DFT results

formula, symmetry, functional, result
cubic perovskite PdRbF3, -, HSE06, calculated min. direct gap 4.03 eV
PtRh, "C2/m, no. 12", r2SCAN, Rh 4d electron count per atom (filled states) 8.2; Rh 4d-band center vs. EF (occupied states) -2.93 eV; Pt 5d electron count per atom (filled states) 8.9; Pt 5d-band center vs. EF (occupied states) -3.81 eV